{"compound": "Tl2AgAl3Si3O12", "space_group": "Cc, #9", "method": "a fit to the RPA's screening (on r2SCAN's bands)", "inverse range of the screening [Å⁻¹]": 1.23}
{"compound": "Al7O3N5", "space_group": "R3m", "method": "a fit to the RPA's screening (on r2SCAN's bands)", "inverse range of the screening [Å⁻¹]": 1.41}
{"compound": "B4O3N2", "space_group": "P21/m, #11", "method": "a fit to the RPA's screening (on r2SCAN's bands)", "inverse range of the screening [Å⁻¹]": 1.42}
{"compound": "Ba7Cd2Zn4Hf4O21", "space_group": "Cmmm, #65", "method": "a fit to the RPA's screening (on r2SCAN's bands)", "inverse range of the screening [Å⁻¹]": 1.34}
{"compound": "Hf(SeO3)2", "space_group": "R-3, #148", "method": "a fit to the RPA's screening (on r2SCAN's bands)", "inverse range of the screening [Å⁻¹]": 1.32}
{"compound": "KSbS2", "space_group": "C2/c, #15", "method": "a fit to the RPA's screening (on r2SCAN's bands)", "inverse range of the screening [Å⁻¹]": 1.19}
{"compound": "SrTi(BO3)2", "space_group": "R-3, #148", "method": "a fit to the RPA's screening (on r2SCAN's bands)", "inverse range of the screening [Å⁻¹]": 1.41}
{"compound": "Be2GeSiN4", "space_group": "Pmn21, #31", "method": "a fit to the RPA's screening (on r2SCAN's bands)", "inverse range of the screening [Å⁻¹]": 1.48}
{"compound": "Ga2GeSbAs", "space_group": "Imm2, #44", "method": "a fit to the RPA's screening (on r2SCAN's bands)", "inverse range of the screening [Å⁻¹]": 1.17}
{"compound": "ScNbO4", "space_group": "P21212, #18", "method": "a fit to the RPA's screening (on r2SCAN's bands)", "inverse range of the screening [Å⁻¹]": 1.43}
{"compound": "HgBe4I10", "space_group": "P1, #1", "method": "a fit to the RPA's screening (on r2SCAN's bands)", "inverse range of the screening [Å⁻¹]": 1.02}
{"compound": "MgCd2GeTe2Se2", "space_group": "P3m1, #156", "method": "a fit to the RPA's screening (on r2SCAN's bands)", "inverse range of the screening [Å⁻¹]": 1.12}
{"compound": "MgBeSi2N4", "space_group": "Pmn21, #31", "method": "a fit to the RPA's screening (on r2SCAN's bands)", "inverse range of the screening [Å⁻¹]": 1.44}
{"compound": "CsGaTe2", "space_group": "I4/mcm", "method": "a fit to the RPA's screening (on r2SCAN's bands)", "inverse range of the screening [Å⁻¹]": 1.14}
{"compound": "KHgAuSnTe4", "space_group": "C2, #5", "method": "a fit to the RPA's screening (on r2SCAN's bands)", "inverse range of the screening [Å⁻¹]": 1.10}
{"compound": "BeSi3As2", "space_group": "I-4m2, #119", "method": "a fit to the RPA's screening (on r2SCAN's bands)", "inverse range of the screening [Å⁻¹]": 1.23}